{"formula": "In5P3As2", "sg": "Imm2", "case": "(100) surface, 6.4 Å film", "xc": "DFT (PBE)", "⟨dNN⟩ [Å]": 2.579, "film thickness (nucleus to nucleus) [Å]": 4.898, "minimum distance between any two atoms [Å]": 2.540}
{"formula": "AuCdSn2", "sg": "P-3m1", "case": "(10-10) surface, 15.6 Å film", "xc": "DFT (PBEsol)", "⟨dNN⟩ [Å]": 2.794, "film thickness (nucleus to nucleus) [Å]": 13.86, "minimum distance between any two atoms [Å]": 2.771}
{"formula": "NiAs-type AlAs", "sg": "P6_3/mmc", "case": "(11-20) surface plane, t_film = 5.6 Å", "xc": "DFT (PBEsol)", "⟨dNN⟩ [Å]": 2.507, "film thickness (nucleus to nucleus) [Å]": 4.365, "minimum distance between any two atoms [Å]": 2.503}
{"formula": "karrooite (MgTi2O5)", "case": "(001) surface plane, t_film = 4.9 Å", "xc": "DFT-LDA", "⟨dNN⟩ [Å]": 1.801, "film thickness (nucleus to nucleus) [Å]": 4.001, "minimum distance between any two atoms [Å]": 1.675}